Computed values

| Formula | Symmetry | System | Functional | Remark | Result |
|---|---|---|---|---|---|
| monoclinic SnPtS₄ | P2/c, #13 | - | LAK | - | electron effective mass 0.45 m_0 |
| Au2SiSe3 | Cmc21 | - | WC | doubtful: it includes the strain energy of another functional's geometry | formation energy per atom 0.0 eV/atom |
| orthorhombic PdNiCuSb | Pmmm, #47 | - | DFT (LDA) | - | speed of sound (shear waves, polycrystal) 2.128 km/s; elastic Debye temperature θD 298.5 K |
| tetragonal AgAuGaBO₄ | I4̄, #82 | - | DFT (r2SCAN) | - | calculated energy band gap 0.0 eV |
| cubic MnFe₃N₄ | P4̄3m, #215 | - | DFT (r2SCAN) | - | net magnetization 0.3 μB/atom |
| cubic ordered ZrRhSb₀.₂₅As₀.₇₅ | P4̄3m, #215 | -0.75% [001] uniaxial strain | PET-OMAD-S (machine-learned potential) | - | volume per atom 19 Å³/atom |
| LaCuO3 | Pm-3m | - | GW (G0W0@PBEsol) | - | calculated energy band gap 0.0 eV |
| Mg4SSe2Te | I-42m | - | PET-MAD-S 1.6 (machine-learned potential) | - | shear modulus (VRH average) 17.55 GPa; Young's modulus (Voigt–Reuss–Hill average) 46.79 GPa; elastic tensor component C11 60.41 GPa; elastic tensor component C12 39.66 GPa; elastic tensor component C13 40.07 GPa; elastic tensor component C33 59.52 GPa |